{"formula": "aqueous-phase Si–N bond rupture by the HF2⁻ ion at a corner Si(OH)-NH linkage (silicon nitride modelled as a Si4(NH)6 cage with H on its other corners)", "case": "3 further explicit waters, etchant at 1 mol/L, direct path with no adduct", "xc": "ωB97M-V/SMD//B3LYP-D4", "remark": "this method missed its lab check", "complexation free energy at 25 °C (reactant complex minus separated reactants) [kJ/mol]": 13.1, "Gibbs free energy of the transition state (Si–F formation, Si–N cleavage) relative to the separated reactants at 25 °C [kJ/mol]": 37.0, "G(product complex) − G(separated reactants) at 25 °C [kJ/mol]": -100.8}
{"formula": "gas-phase reaction MgCp(tBu) → MgCp + tBu", "xc": "CCSD(T)//PBE0-D3(BJ)", "remark": "not checked against measurements", "BDE_298 [kJ/mol]": 212.1}
{"formula": "tetragonal ZrO2:La,Ta (P42/nmc, 6.25% La and 6.25% Ta relative to all cations)", "case": "stress-free, one quasi-random Zr28La2Ta2O64 cell", "xc": "r²SCAN+rVV10", "effective coordination number of O": 3.2, "mean bond distance of O to its bonded neighbours [angstrom]": 2.146}
{"formula": "Cl at the Σ3 (112)[1-10] symmetric tilt grain boundary in fcc Rh", "case": "one solute atom per 0.71 nm²", "xc": "DFT (r2SCAN)", "remark": "not checked against measurements", "surface binding energy of the solute relative to a substitutional site in bulk Rh, negative for binding, for the site inherited from the cleaved boundary [eV]": -3.75}